Calculated properties

PET-OMat-S (machine-learned potential) run on CoPdGe2 (P21) finished: ΔHf = -0.22 eV per atom
MACE-MPA-0 (machine-learned potential) run on PbSnO3 (I4/m) finished: ΔHf = -1.51 eV per atom
DFT (PBEsol) run on K2BiNbO6 (Pmm2) finished: ΔHf = -1.89 eV per atom
RPBE run on Cd4Mg4SeTe7 (P3m1) (remark: doubtful: it includes the strain energy of another functional's geometry) finished: ΔHf = -0.67 eV per atom
DFT (PBEsol) run on CoAgCu (P3m1) finished: ΔHf = 0.29 eV per atom
DFT (PBE) run on Y2LuScO6 (R3), R3 order with 23% unlike pairs finished: ΔHf = -3.56 eV per atom
MACE-MPA-0 (machine-learned potential) run on As3Ga3In2P2 (Cm) finished: ΔHf = -0.31 eV per atom
DFT (PBEsol) run on cubic perovskite potassium bismuthate (Pm-3m) (remark: doubtful: it includes the strain energy of another functional's geometry) finished: ΔHf = -1.14 eV per atom